First-principles data

Formula	Case	Method	Remark	Result
gas-phase dissociation Si(CH2tBu)(OMe)3⁺ → Si(CH2tBu)(OMe)2⁺ + OCH3	-	ωB97M-V//ωB97X-D3(BJ)	not checked against measurements	dissociation energy at 0 K 1.92 eV
amorphous oxide with a metal composition of In:Ga:Zn = 1:3:2	In atom (neighbours O at 2.08, 2.10, 2.11, 2.16, 2.25 and 2.28 Å; nearest metal In at 3.08 Å), defect-free, melt-quenched sample 3	LAK ΔSCF on r2SCAN geometries	not checked against measurements; a learned potential made the glass	core-electron binding energy shift ΔCEBE of In 3d from the In mean in the defect-free film -0.52 eV
elementary step CH₃* + * → CH₂* + H* on Ru(0001)	-	RPBE//rev-vdW-DF2	not checked against measurements	energy of reaction with all species adsorbed separately -0.12 eV
amorphous HfO2 on monolayer MoS2	O atom (bonded to 3 Hf at 1.96 to 2.19 Å; 2.3 Å from the defect's centre; 1.7 Å into the amorphous HfO2 from the interface) at an O vacancy (charge +2; 2.1 Å into the amorphous HfO2 from the interface) in a stack	HSE06 ΔSCF on HSE06+D3(BJ) geometries	atoms' shifts narrowly missed their lab check; one small model of the interface	ΔE_B(O 1s) referenced to the average line position inside the a-HfO₂ layer without the defect 1.03 eV
NF₃ on am-SiO₂ with a surface OH concentration of 4.1×10¹⁴ cm⁻²	molecular adsorption, coverage 0.69 nm⁻²	ωB97M-V//r2SCAN+rVV10	the same calculation in r2SCAN+rVV10 missed its lab check; one small patch, and a learned potential made the glass; the surface is metastable, as it has a lower form; at best metastable, as a reacted form is lower in r2SCAN+rVV10	adsorption energy, negative when adsorption is favourable -0.36 eV
F interstitial in a stack of monoclinic HfO₂(001) between two TaC(001) electrodes	at interface 1, 2.3 Å away from the last atomic plane of the electrode, 7.5×10¹³ cm⁻²	DFT (PBEsol)	one site in one model	Bader electron transfer from the defect to the electrode -0.43; atoms-in-molecules (AIM) net charge on the fluorine atom -0.79 e
an O vacancy with added H near the interface of amorphous SiO2 on amorphous InGaZnO4 (model 2)	5.7 Å into the amorphous SiO2 from interface 2	HSE06 hybrid DFT	one site in one model; not checked against measurements	E_B, positive when bound, relative to interstitial H 5.0 Å deep in amorphous SiO₂, E_F = E_CBM of amorphous InGaZnO₄ 2.01 eV
water attack facilitated by H₃PO₄(aq) on the SiN_x model cluster Si(NHSiH₃)₂(OH)-NHSiH₃ with rupture of the Si–N bond	associative attack at 1 molar etchant, with 3 more water molecules included explicitly	PBE0-D3(BJ)/SMD//B3LYP-D4	this method missed its lab check	Gibbs free energy of the third intermediate (adduct) relative to the separated reactants at 25 °C 31.7 kJ/mol; fourth transition-state free energy with respect to infinitely separated reactants (2 hydrogen transfers, 25 °C) 29.9 kJ/mol; relative Gibbs energy of intermediate 4 (adduct, 25 °C, separated reactants taken as zero) 22.4 kJ/mol; free energy of intermediate 5 (adduct) at 25 °C with respect to the separated reactants 8.0 kJ/mol; free energy of the sixth transition state (Si-N bond breaking) relative to the isolated reactants at 25 °C 28.6 kJ/mol; Gibbs free energy of the product complex relative to the separated reactants at 25 °C -21.4 kJ/mol